First-principles data

Calculations on Ta4GaSi (#124) with r2SCAN yield a net magnetic moment of 0.0 μB/atom.
With r2SCAN, we obtain for Ni3ZnSi2 (P1) a net magnetic moment of 0.0 μB/atom.
With r2SCAN, we obtain for YMg3Ga2 (#71) a work of adhesion to Mg(0001) by r2SCAN of 1.13 J/m² and a wetting ratio with Mg(0001) by r2SCAN of 0.925.
Calculations on Sr2SnS4(100) (Ama2) on top of Cu2O(110) (Pn-3m) with r2SCAN+rVV10 yield a work of separation of 1.07 J/m², a shortest distance across of 2.14 Å and an interface dipole of -2.46 eV.
With r2SCAN, we obtain for Ca2Ni6P5 (#139) a shear modulus of 78 GPa and a Young's modulus of 198 GPa.
Calculations on Cmcm InI(001) on R-3c Al2O3(01-12) with r2SCAN+rVV10 yield a work of separation of 0.542 J/m², a shortest distance across of 2.37 Å and an interface dipole of 0.0159 eV.
Calculations on ThSe(100) (Fm-3m) deposited on PtS2(0001) (P-3m1) with r2SCAN+rVV10 with HSE06 band edges (remark: this method failed a lab check: a barrier's change between two metals on one substrate) yield an electron barrier of 1.08 eV and a hole barrier of 0.116 eV.
Calculations on P63mc CdSe(11-20) on Cmcm Al2TiO5(011), fit 2 with r2SCAN+rVV10 with HSE06 band edges yield a valence offset (film less substrate) of 1.80 eV and a conduction offset (film less substrate) of -1.46 eV.
Calculations on TiN(100) (Fm-3m) on top of Ti5Si4(001) (P41212) with r2SCAN+rVV10 yield a work of separation of 2.45 J/m², a shortest distance across of 1.91 Å and a contact potential of -0.737 eV.
With r2SCAN+rVV10, we obtain for Pnma Ni2Ge(001) on P63mc ZnO(11-20) (remark: this method failed a lab check: work of separation) a work of separation of 1.68 J/m².
With r2SCAN, we obtain for AgBC4N4 (#215) a volume of 19 Å³/atom.
Calculations on CaCuGe2 (#63) with r2SCAN yield a formation energy of -0.4 eV/atom.